crystal  space group  case  functional  remark  result
VFe2Pd6  Fmmm, #69  -1% [001] uniaxial strain  PET-OMat-S (machine-learned potential)  -  strain-induced change in total energy 0.492 meV/atom; uniaxial tensile stress (negative in compression) -1.089 GPa
BaCaTi2O6  Pmm2  -  PBEsol  -  mean atomic volume 12.1 Å3/atom
Cd2HgZnS4  Cm, #8  -  MACE-MPA-0 (machine-learned potential)  -  mean atomic volume 24.8 Å3/atom
Sc6AlGaO  P4/nmm  -  LDA  doubtful: it includes the strain energy of another functional's geometry  formation energy per atom -1.07 eV per atom
AlPd3  Pm-3m  -  PET-OMat-S (machine-learned potential)  -  formation energy per atom -0.62 eV per atom
MgSnH6  P312, #149  -  PBEsol  -  electron effective mass m* 0.24 m_0
Cs4InCuAs2  C2/m, #12  -  r2SCAN  -  DOS near EF (about ±0.2 eV) 0.792 states/eV per atom
C14H24Sn2  C2/m  -  r2SCAN+D3(BJ)-ATM+SOC  -  mean atomic volume 10.7 Å3/atom
Pb3CdSe4  P4/mmm, #123  -  MACE-MPA-0 (machine-learned potential)  -  formation energy per atom -0.53 eV per atom
Pd3Se4  Fd-3m  on the lattice of Mn3Se4  HSE12s  -  theoretical band gap Eg 0.00 eV
Hg3Zn3SSe5  P3m1  +1.2% biaxial strain in the (0001) plane  HSE12s  -  theoretical band gap Eg 0.69 eV
MnSiAl2  I4/mmm  -  HSE06  doubtful  lowest ω_opt(Γ) (< 0 if imaginary) 167.5 cm^-1
PdPt2Si4  R-3m, #166  biaxially strained by -2.4% in the (0001) plane  r2SCAN  -  unit-cell edge length a 3.763 angstrom; c 26.40 angstrom; crystallographic density Dx 9.368 g cm⁻³; average distance from each atom to its closest neighbor 2.457 angstrom; smallest first-neighbour distance of silicon 2.387 angstrom; largest Si–ligand distance in the first coordination shell 2.623 angstrom
Si2Ge3C  P3m1, #156  -  MACE-MPA-0 (machine-learned potential)  -  formation energy per atom 0.34 eV per atom
CdBe2S3  Cc  -  HSE06  -  formation energy per atom -0.97 eV per atom
Ni2CuAl3  P3m1, #156  in the Ni2AgAl3 lattice  r2SCAN  -  C33 214.7 GPa; C44 44.05 GPa; Poisson's ratio νH in the Hill approximation 0.297; polycrystalline longitudinal sound velocity 5.404 km/s; speed of sound (shear waves, polycrystal) 2.901 km/s; θD from elastic constants 402.2 K
AgZnInSe3  Cm, #8  -  r2SCAN  -  theoretical smallest valence-to-conduction band gap at the same k-point 0.385 eV
BiHf5N4  C2/m  -  TM  -  theoretical band gap Eg 0.00 eV
SrMgO4  C2, #5  biaxially strained by +1.5% in the (100) plane  TASK  -  median optical transition energy 11.72 eV
ZrNb3MoN5  Imm2, #44  -  PBEsol  -  DOS near EF (about ±0.2 eV) 0.343 states/eV per atom
CaAl2Se2S2  P-4, #81  -  PBEsol  -  electron effective mass m* 0.29 m_0
HgMg6Te7  I-4m2, #119  -  r2SCAN  -  mean atomic volume 34.0 Å3/atom
YPdAu4  R3m, #160  -  r2SCAN  -  unit-cell edge length a 5.436 angstrom; c 13.33 angstrom; crystallographic density Dx 14.36 g cm⁻³; average distance from each atom to its closest neighbor 2.864 angstrom; minimum Au–neighbor distance d_min 2.711 angstrom
ScMn2B6  Immm, #71  in the YMn2B6 lattice  LAK  -  DOS near EF (about ±0.2 eV) 0.301 states/eV per atom; spin polarisation in the vicinity of the Fermi level -3.55 %; maximum site-projected spin moment 2.306 μB